DFT results

FePbGeTaO6 (F-43m, cubic) / BLYP / magnetic moment per atom: 0.50 μB per atom
VSe2 (P-3m1), sheet, 4 layers / DFT-LDA (remark: not the ground state) / magnetic moment per atom: 0.00 μB per atom